cubic In2O3 (space group Ia-3) in which Mo replaces 1.56% of the In atoms (4.8×10²⁰ cm⁻³), periodically repeated neutral dopants, site with 6 O neighbors and point symmetry -3, r2SCAN lattice constants of the pristine host, no SOC | TASK on r2SCAN geometries (remark: not checked against measurements; another form is close in energy, and other methods may prefer it; dopant states pin the Fermi level, so the carrier count is an estimate) | majority-channel Mo d-level centroid in the conduction band, E − E_VBM 2.79 eV | lower edge of the majority-spin Mo d band in the conduction band relative to the VBM 2.59 eV | E_top − E_VBM of the majority-spin Mo d resonance in the conduction band 2.87 eV | filling fraction of the majority-spin Mo d state in the conduction band 98 % | share on Mo of the majority-spin Mo d level in the conduction band 78 %